Calculated properties

Q: What does HSE give for a Si vacancy with added H near the interface of HfO2/SiO2 on Si0.75Ge0.25(001) strained to Si (3.1 Å into the Si0.75Ge0.25 from interface 1, the upper (001) face of Si0.75Ge0.25 against SiO2) (remark: one site in one model; this method missed its lab check)?
A: The isotropic part of the 29Si hyperfine tensor at the atom with the largest spin, charge state -4 is -617.0 MHz.